{"compound": "rhombohedral barium titanate", "system": "Li_i center", "method": "r2SCAN", "net atomic charge of Li from Bader analysis, defect charge state +1 [e]": 0.87}
{"compound": "Aurivillius-phase strontium bismuth tantalate", "space_group": "Cmc2_1", "system": "Li_Bi center", "method": "r2SCAN", "net atomic charge of Li from Bader analysis, defect charge state +3 [e]": 0.92, "net atomic charge of Li from Bader analysis, defect charge state +2 [e]": 0.91, "net atomic charge of Li from Bader analysis, defect charge state -2 [e]": 0.92}
{"compound": "cubic SrTiO3", "space_group": "Pm-3m", "system": "interstitial Li", "method": "r2SCAN", "net atomic charge of Li from Bader analysis, defect charge state +1 [e]": 0.87}